crystal	symmetry	system	experimental value	theory	remark	result
Ti4TaC4	C2/m, no. 12	(31-2) face	-	r2SCAN meta-GGA	on (31−2), with the saddle 0.27 eV below the gas	r2SCAN NH3(g) dissociative chemisorption barrier 0.00 eV
ZnAlAsS	Pca2_1, no. 29	(010) face	-	r2SCAN meta-GGA	-	ionisation energy 5.57 eV
Zr4N5	I4/m, no. 87	-	-	r2SCAN meta-GGA	-	formation energy -1.79 eV per atom
Cs2Pd2Hg	R-3m, no. 166	-	-	r2SCAN+rVV10	-	formation energy -0.19 eV per atom
MnIr4Ga3	Pmmm, no. 47	(010) face	-	r2SCAN meta-GGA	-	surface energy 1.75 J m⁻²
Ti2GeN	P6_3/mmc, no. 194	-	-	r2SCAN meta-GGA	-	density 5.94 g/cm3; energy above the convex hull of competing phases 24 meV per atom; energy of cohesion 5.81 eV per atom; density of states at the Fermi energy 0.50 per eV per atom
ThGeTe	I4/mmm, no. 139	-	ThGeTe (tetragonal): density 8.97 g/cm³ (powder, X-ray density)	r2SCAN meta-GGA	-	density 8.72 g/cm3; energy above the convex hull of competing phases 10 meV per atom; energy of cohesion 5.16 eV per atom; density of states at the Fermi energy 0.20 per eV per atom
Ba8La15LuO32	R-3m	(10-11) surface	-	r2SCAN meta-GGA	-	surface energy 0.81 J m⁻²
Ag13In2	P-1, no. 2	-	-	r2SCAN meta-GGA	-	density 10.11 g/cm3; energy above the convex hull of competing phases 8 meV per atom; energy of cohesion 2.83 eV per atom; density of states at the Fermi energy 0.27 per eV per atom
Sc2BiTe	Pbcm, no. 57	(210) face	-	GGA-PBEsol	-	surface energy 0.80 J m⁻²
Ba2HfS4	I4/mmm	gap: G0W0, wavelength: 589, thickness: 500	-	G₀W₀@r2SCAN	-	calculated target G0W0 bandgap for the scissors-shifted spectrum 2.07 eV
ScPt2In2	P-3m1, no. 164	-	-	r2SCAN meta-GGA	-	G-modulus 51 GPa; elastic modulus 135 GPa
SrYF5	C2/c, no. 15	-	-	r2SCAN meta-GGA	-	density 4.74 g/cm3; energy above the convex hull of competing phases 16 meV per atom; energy of cohesion 5.86 eV per atom
UCo2Si2	I4/mmm, no. 139	-	-	r2SCAN, from the Fermi surface	-	average plasma frequency ω_p 3.88 eV
Ca15Cu16VO32	Fmm2, no. 42	-	-	r2SCAN+U	the magnetic order is undecided	largest atomic magnetic moment 1.50 μ_B; magnetic polarization J 0.03 T; magnitude of the spin polarization at the Fermi level 0.00 %
ordered Mg0.5Hg0.5Se	I-42d, no. 122	-	-	r2SCAN meta-GGA	-	bulk modulus 49 GPa
niobium tin carbide MAX phase	-	-	density 8.4 g/cm³	r2SCAN meta-GGA	-	density 8.26 g/cm3; energy of cohesion 6.42 eV per atom; density of states at the Fermi energy 0.407 per eV per atom
Sm16Zn7AlSb32	I-42m, no. 121	-	-	r2SCAN+rVV10	4f moments left out	net magnetization 0.00 μ_B/atom
Hf4N3	R3m	-	-	r2SCAN meta-GGA	-	particle elongation (Gibbs–Wulff construction) 1.11; flatness of the minimum-surface-energy crystal shape 1; dominant facet family's share of the equilibrium crystal shape (ECS) area 53 %; average surface energy of the equilibrium crystal shape 2.00 J m⁻²; E_form (5 nm NP) -1.428 eV per atom; Wadell sphericity of the Wulff polyhedron 0.92
Tl2CdSnTe4	I-42m, no. 121	-	-	HSE06 hybrid DFT	-	calculated smallest direct gap 0.93 eV; calculated band gap with SOC 0.70 eV
BaGeSi3O9	P-6c2	-	-	r2SCAN meta-GGA	-	volume 12.9 Å³/atom
SrGaSn	P6_3/mmc, no. 194	(0001) face	-	GGA-PBEsol	-	work function 2.05 eV
Ca3Si2O7 (tricalcium disilicate)	P2_1/c, no. 14	Tl-for-Ca substitution	-	the study of a defect (r2SCAN, against HSE06's band edges)	-	defect formation energy for a midgap Fermi level, minimized over the allowed atomic chemical potentials 0.32 eV
Hf2Mn3Ir	R-3m	(01-12) surface	-	r2SCAN meta-GGA	-	surface energy 2.37 J m⁻²